Simulation summary

## w-AlN, C replacing N paired with Ge replacing Al, charge +1, Cs symmetry
HSE06 at r²SCAN's lattice results
bond length C-Ge (at the defect): 1.886 Å